Computed values

Task: estimate the PET-OMAD-S (machine-learned potential) result for rhombohedral La5C (lanthanum carbide) (R-3m).
Answer: mean atomic volume 30.5 Å3/atom

Q: What does HSE06 give for rhombohedral CsIrTe2 (cesium iridium telluride) (R-3m)?
A: The computed band gap is 1.59 eV.

Task: estimate the HISS result for tetragonal LiZn2AlSe4 (lithium zinc aluminum selenide) (I-42m).
Answer: stiffness matrix element C13 45.42 GPa, stiffness matrix element C33 77.87 GPa, stiffness matrix element C44 36.97 GPa, VRH Poisson's ratio 0.294, longitudinal wave speed c_L in a polycrystal 4.535 km/s and speed of sound (shear waves, polycrystal) 2.451 km/s

Q: What does PBEsol give for ZrTi3B2S2 (P3m1)?
A: The mean density of states in a window of roughly ±0.2 eV centred on E_F is 0.516 states/eV per atom, the shear modulus (VRH average) is 115.3 GPa, the E_VRH is 279.7 GPa, the stiffness matrix element C11 is 280.7 GPa, the stiffness matrix element C12 is 93.86 GPa and the stiffness matrix element C13 is 97.87 GPa.

Q: What does SevenNet-l3i5 (machine-learned potential) give for KNaLiAlH6 (F-43m)?
A: The θ_D from the mean sound velocity is 513.3 K.

Q: What does SevenNet-l3i5+D3(BJ) (machine-learned potential) give for CdZn2Te3 (Cc) (+0.75% biaxial strain in the (001) plane)?
A: The strain energy per atom is 0.898 meV atom⁻¹ and the average in-plane stress (σ_xx + σ_yy)/2 (tensile > 0) is 0.629 GPa.

Task: estimate the PET-MAD-S 1.6 (machine-learned potential) result for Ge4SSeTe2 (R-3m).
Answer: minimum optical phonon frequency ω_min at the Γ point (imaginary modes negative) -125.8 cm^-1

Task: estimate the r2SCAN result for Rh2Cu3 (R-3m) (+1.5% biaxial strain in the (0001) plane, other dimensions held).
Answer: mean density of states in a window of roughly ±0.2 eV centred on E_F 0.887 states/eV per atom, strain energy per atom 8.392 meV atom⁻¹ and average in-plane stress (σ_xx + σ_yy)/2 (tensile > 0) 6.670 GPa

Q: What does r2SCAN give for tetragonal La-Ag compound La2Ag (I4/mmm)?
A: The computed band gap is 0.00 eV.

Q: What does r2SCAN give for Pb2AlTaO6 (Fm-3m)?
A: The mean atomic volume is 12.1 Å3/atom.

Task: estimate the LDA result for tetragonal Rh-Zn-Mg compound Rh2ZnMg (P4/mmm).
Answer: E_f -0.42 eV per atom

Task: estimate the MACE-MPA-0 (machine-learned potential) result for Cs2ThCl5I (I4mm).
Answer: highest zone-center phonon frequency of the computed cell 273.8 cm^-1

Q: What does vdW-DF2 give for monoclinic PtB2O4 (C2/c)?
A: The E_f is -1.76 eV per atom.

Q: What does PET-OMat-S (machine-learned potential) give for trigonal CdZn2Se3 (cadmium zinc selenide) (P31m)?
A: The mean atomic volume is 25.6 Å3/atom.

Q: What does Stillinger-Weber (force field) give for rhombohedral Hg2Zn4S5Se (R3m) ((0001) biaxial strain, ε = -1%)?
A: The strain energy per atom is 1.820 meV atom⁻¹ and the average in-plane stress (σ_xx + σ_yy)/2 (tensile > 0) is -1.296 GPa.

Task: estimate the HSE06 result for monoclinic PbZn2CdSe2Te2 (Cm).
Answer: computed direct gap E_g,dir 2.080 eV

Q: What does r2SCAN give for CdZn3S3Te (P3m1) (-0.75% uniaxial strain along [1-100])?
A: The minimum optical phonon frequency ω_min at the Γ point (imaginary modes negative) is 39.25 cm^-1.

Q: What does optB88-vdW give for cubic Cs2LiLuCl6 (cesium lithium lutetium chloride) (Fm-3m)?
A: The mean atomic volume is 27.8 Å3/atom.

Task: estimate the PBEsol result for orthorhombic Cd4SSe2Te (Pmm2).
Answer: bulk modulus B 51 GPa

Task: estimate the r²SCAN+D4 result for triclinic RbAuSeSO8 (P1).
Answer: orientationally averaged effective hole mass (harmonic average) 2.738 mₑ

Q: What does HSE06+BSE give for tetragonal BeS (beryllium sulfide) (P42/mnm)?
A: The refractive index at 589 nm including excitonic effects is 2.416.

Q: What does r²SCAN+rVV10 give for hexagonal LuTlSSe (P-6m2)?
A: The E_f is -1.64 eV per atom.

Task: estimate the r²SCAN+D3(BJ) result for tetragonal AlP (aluminum phosphide) (P42/mnm).
Answer: E − E_ZB 78.97 meV atom⁻¹

Q: What does vdW-DF-cx give for BaCdO2 (R-3m)?
A: The computed direct gap E_g,dir is 2.074 eV.